Simulation summary

When a surface Al atom (bonded to 3 O, and to O of the adsorbate; 0.2 Å below the adsorbate-free surface's top heavy atom) beside adsorbed atomic O on pristine am-Al$_{2}$O$_{3}$ surface (adsorption density 0.90 nm⁻²) is calculated with HSE06 ΔSCF on r2SCAN+rVV10 geometries (remark: one small patch, and a learned potential made the glass; its calibration, in a metal, may not carry over), the Al 2p3/2 core ionization energy (relative to the vacuum level of the surface with no adsorbate, calibrated using one experimental peak) is 79.86 eV.